## SnZn2SiP4 (space group I-4, no. 82), Al_Sn
HSE results
transition level above valence band (0/-1): 0.04 eV
transition level below conduction band (0/-1): 1.91 eV

## Sc2Pr2BaO7 (space group P42/mnm, no. 136), Vac_Ba
r2SCAN with HSE06 band edges results
remark: further charges may be stable; 4f levels left out
transition level above valence band (-1/-2): 1.06 eV
transition level below conduction band (-1/-2): 4.11 eV

## Ge2ON2 (space group Cmc21), N vacancy
HSE results
remark: further charges may be stable
transition level above valence band (+3/+1): 0.52 eV
transition level below conduction band (+3/+1): 3.91 eV
transition level above valence band (+1/0): 2.77 eV
transition level below conduction band (+1/0): 1.67 eV
transition level above valence band (0/-1): 2.82 eV
transition level below conduction band (0/-1): 1.61 eV

## C12H16CaK2N12O16 (space group C2/m, no. 12), Ca_K
DD-RSH-CAM results
remark: further charges may be stable
transition level above valence band (+1/0): 6.97 eV
transition level below conduction band (+1/0): 1.81 eV

## ordered AlSb0.25As0.75 (space group P-43m, no. 215), C_As
r2SCAN+rVV10 with HSE06 band edges results
transition level above valence band (0/-1): 0.08 eV
transition level below conduction band (0/-1): 1.28 eV

## α-aluminium oxide (space group R-3c, no. 167), O_i
r²SCAN results
transition level above valence band (+1/0): 0.55 eV
transition level above valence band (0/-2): 3.44 eV

## ordered Hg0.5Cd0.5O (space group C2/m, no. 12), Vac_Cd
HSE results
remark: further charges may be stable; The perfect crystal gains by a distortion that a defect or a carrier set off in the larger supercell, so it is probably unstable at 0 K, and these numbers are for the undistorted form
transition level above valence band (+2/0): 0.42 eV
transition level below conduction band (+2/0): 1.57 eV
transition level above valence band (0/-2): 0.81 eV
transition level below conduction band (0/-2): 1.18 eV

## tetragonal Rb2Cu2TiS4 (space group P42/mcm), erbium incorporated on the copper sublattice
HSE results
remark: 4f levels left out
transition level above valence band (+2/0): 1.24 eV
transition level below conduction band (+2/0): 1.40 eV

## Zn2HgSe3 (space group Cc, no. 9), Se_i
r2SCAN+rVV10 with HSE06 band edges results
transition level above valence band (+2/+1): 0.03 eV
transition level below conduction band (+2/+1): 1.41 eV
transition level above valence band (+1/0): 0.38 eV
transition level below conduction band (+1/0): 1.06 eV

## ordered ZnSe0.875S0.125 (space group F-43m, no. 216), F_S
DD-RSH-CAM results
transition level above valence band (+1/-1): 2.49 eV
transition level below conduction band (+1/-1): 0.62 eV

## Ba3As2P4O16 (space group C2/c), C on O's site, site 8f at 0.16 0.43 0.34
r2SCAN with HSE06 band edges results
transition level above valence band (-1/-2): 4.05 eV
transition level below conduction band (-1/-2): 2.12 eV

## Ta2Pd3Se8 (space group Pbam), Ni on Ta's site
HSE results
transition level above valence band (+1/0): 0.26 eV
transition level below conduction band (+1/0): 0.97 eV
transition level above valence band (0/-1): 0.64 eV
transition level below conduction band (0/-1): 0.59 eV
transition level above valence band (-1/-2): 1.11 eV
transition level below conduction band (-1/-2): 0.12 eV